Calculated properties

With DFT (r2SCAN), we obtain for Lu₂ScNbO₇ (space group Cmcm) a crystallographic density D_x of 7.388 g/cm³, a ⟨d_NN⟩ of 2.064 Å, a lattice parameter along the a axis of 10.34 Å, a b lattice parameter of 7.199 Å, a lattice parameter c of 7.243 Å and a mean distance d_avg of the 8 nearest atoms from the Sc site of 2.426 Å.

Calculations on In₃Ga₂Sb₂As₃ (space group Cm) with DFT (r2SCAN) yield a crystallographic density D_x of 5.533 g/cm³, a ⟨d_NN⟩ of 2.577 Å, a lattice parameter along the a axis of 14.27 Å, a b lattice parameter of 4.325 Å, a lattice parameter c of 10.61 Å and a conventional-cell β of 119.2 °.

With r2SCAN+D3(BJ), we obtain for ZrTiSe6 (space group P-1) a crystallographic density D_x of 5.580 g/cm³, a ⟨d_NN⟩ of 2.485 Å, a lattice parameter along the a axis of 6.484 Å, a b lattice parameter of 6.511 Å, a lattice parameter c of 10.05 Å and a mean distance d_avg of the 4 nearest atoms from the Se site of 2.711 Å.

With DFT (r2SCAN), we obtain for Cu2Nb2SeS5 (space group Cm) a crystallographic density D_x of 5.426 g/cm³, a ⟨d_NN⟩ of 2.408 Å, a lattice parameter along the a axis of 12.59 Å, a b lattice parameter of 3.433 Å, a lattice parameter c of 7.822 Å and a conventional-cell β of 90.16 °.